Calculated properties

Within a collision-limit estimate on PBE0-D3(BJ), the gas-phase reaction GeCpCl3 → GeCpCl2 + Cl (remark: not checked against measurements) is found to have an upper-bound log10 k(p→∞) at 200 °C, with k in s⁻¹ of -23.8, an upper-bound log10 k(p→∞) at 300 °C, with k in s⁻¹ of -16.6 and an upper-bound log10 k(p→∞) at 400 °C, with k in s⁻¹ of -11.5.
the gas-phase reaction Co(acac)2 → Co(acac) + acac (acac: acetylacetonato) was studied in a collision-limit estimate on PBE0-D3(BJ) (remark: not checked against measurements), where its upper-bound log10 k(p→∞) at 200 °C, with k in s⁻¹ equals -28.0, its upper-bound log10 k(p→∞) at 300 °C, with k in s⁻¹ equals -19.5 and its upper-bound log10 k(p→∞) at 400 °C, with k in s⁻¹ equals -13.5.
Within a collision-limit estimate on ωB97M-V//PBE0-D3(BJ), the gas-phase reaction AlMe2(NC4H8) → AlMe2 + NC4H8 (NC4H8: pyrrolidino) (remark: not checked against measurements) is found to have an upper-bound log10 k(p→∞) at 200 °C, with k in s⁻¹ of -24.8, an upper-bound log10 k(p→∞) at 300 °C, with k in s⁻¹ of -17.1 and an upper-bound log10 k(p→∞) at 400 °C, with k in s⁻¹ of -11.7.
the gas-phase reaction TiEt2 → TiEt + Et was studied in a collision-limit estimate on r²SCAN-D4//PBE0-D3(BJ) (remark: not checked against measurements; a ground state's spin is unsure), where its upper-bound log10 k(p→∞) at 200 °C, with k in s⁻¹ equals -6.5, its upper-bound log10 k(p→∞) at 300 °C, with k in s⁻¹ equals -2.0 and its upper-bound log10 k(p→∞) at 400 °C, with k in s⁻¹ equals 1.2.
Within a collision-limit estimate on r²SCAN-D4//PBE0-D3(BJ), the gas-phase reaction TaCl4(Me-amd) → TaCl3(Me-amd) + Cl (Me-amd: N,N'-dimethylacetamidinato) (remark: not checked against measurements) is found to have an upper-bound log10 k(p→∞) at 200 °C, with k in s⁻¹ of -26.2, an upper-bound log10 k(p→∞) at 300 °C, with k in s⁻¹ of -18.6 and an upper-bound log10 k(p→∞) at 400 °C, with k in s⁻¹ of -13.3.
Within a collision-limit estimate on PBE0-D3(BJ), the gas-phase reaction AlEtCl2 → AlEtCl + Cl (remark: not checked against measurements) is found to have an upper-bound log10 k(p→∞) at 200 °C, with k in s⁻¹ of -35.9, an upper-bound log10 k(p→∞) at 300 °C, with k in s⁻¹ of -26.6 and an upper-bound log10 k(p→∞) at 400 °C, with k in s⁻¹ of -20.1.
Within a collision-limit estimate on r²SCAN-D4//PBE0-D3(BJ), the gas-phase reaction NbI2 → NbI + I (remark: not checked against measurements) is found to have an upper-bound log10 k(p→∞) at 200 °C, with k in s⁻¹ of -21.4, an upper-bound log10 k(p→∞) at 300 °C, with k in s⁻¹ of -14.9 and an upper-bound log10 k(p→∞) at 400 °C, with k in s⁻¹ of -10.3.
the gas-phase reaction Mo(NEtMe)4 → Mo(NEtMe)3 + NEtMe was studied in a collision-limit estimate on r²SCAN-D4//PBE0-D3(BJ) (remark: not checked against measurements), where its upper-bound log10 k(p→∞) at 200 °C, with k in s⁻¹ equals -6.0, its upper-bound log10 k(p→∞) at 300 °C, with k in s⁻¹ equals -1.1 and its upper-bound log10 k(p→∞) at 400 °C, with k in s⁻¹ equals 2.3.
Within a collision-limit estimate on CCSD(T)//PBE0-D3(BJ), the gas-phase reaction InCl2(iPr-amd) → InCl2 + iPr-amd (iPr-amd: N,N'-diisopropylacetamidinato) (remark: not checked against measurements) is found to have an upper-bound log10 k(p→∞) at 200 °C, with k in s⁻¹ of -19.7, an upper-bound log10 k(p→∞) at 300 °C, with k in s⁻¹ of -12.6 and an upper-bound log10 k(p→∞) at 400 °C, with k in s⁻¹ of -7.7.
Within a collision-limit estimate on ωB97M(2)//PBE0-D3(BJ), the gas-phase reaction [V(NHMe)4]2 → 2 V(NHMe)4 (remark: not checked against measurements; a ground state's spin is unsure) is found to have an upper-bound log10 k(p→∞) at 200 °C, with k in s⁻¹ of 11.4.
the gas-phase reaction InCl2I → InClI + Cl was studied in a collision-limit estimate on r²SCAN-D4//PBE0-D3(BJ) (remark: not checked against measurements), where its upper-bound log10 k(p→∞) at 200 °C, with k in s⁻¹ equals -21.3, its upper-bound log10 k(p→∞) at 300 °C, with k in s⁻¹ equals -14.6 and its upper-bound log10 k(p→∞) at 400 °C, with k in s⁻¹ equals -9.9.
the gas-phase reaction Fe(CO)4(PF3) → Fe(CO)4 + PF3 was studied in a collision-limit estimate on ωB97M-V//PBE0-D3(BJ) (remark: not checked against measurements; unsure, as CCSD(T) disagrees; a ground state's spin is unsure), where its upper-bound log10 k(p→∞) at 200 °C, with k in s⁻¹ equals 4.4, its upper-bound log10 k(p→∞) at 300 °C, with k in s⁻¹ equals 7.1 and its upper-bound log10 k(p→∞) at 400 °C, with k in s⁻¹ equals 9.0.
Within a collision-limit estimate on PBE0-D3(BJ), the gas-phase reaction SnF3 → SnF2 + F (remark: not checked against measurements) is found to have an upper-bound log10 k(p→∞) at 200 °C, with k in s⁻¹ of -11.5, an upper-bound log10 k(p→∞) at 300 °C, with k in s⁻¹ of -6.6 and an upper-bound log10 k(p→∞) at 400 °C, with k in s⁻¹ of -3.2.
the gas-phase reaction BCl2(Me-amd) → BCl2 + Me-amd (Me-amd: N,N'-dimethylacetamidinato) was studied in a collision-limit estimate on CCSD(T)//PBE0-D3(BJ) (remark: not checked against measurements; the program warned about an electronic state), where its upper-bound log10 k(p→∞) at 200 °C, with k in s⁻¹ equals -39.2, its upper-bound log10 k(p→∞) at 300 °C, with k in s⁻¹ equals -28.9 and its upper-bound log10 k(p→∞) at 400 °C, with k in s⁻¹ equals -21.7.
Within a collision-limit estimate on ωB97M(2)//PBE0-D3(BJ), the gas-phase reaction ReCp(C2Me2)(CO)2 → ReCp(C2Me2)(CO) + CO (C2Me2: 2-butyne) (remark: not checked against measurements) is found to have an upper-bound log10 k(p→∞) at 200 °C, with k in s⁻¹ of 3.3, an upper-bound log10 k(p→∞) at 300 °C, with k in s⁻¹ of 6.0 and an upper-bound log10 k(p→∞) at 400 °C, with k in s⁻¹ of 7.9.
Within a collision-limit estimate on CCSD(T)//PBE0-D3(BJ), the gas-phase reaction InMe2(dmp) → InMe(dmp) + Me (dmp: 3-dimethylaminopropyl) (remark: not checked against measurements) is found to have an upper-bound log10 k(p→∞) at 200 °C, with k in s⁻¹ of -12.2, an upper-bound log10 k(p→∞) at 300 °C, with k in s⁻¹ of -6.9 and an upper-bound log10 k(p→∞) at 400 °C, with k in s⁻¹ of -3.2.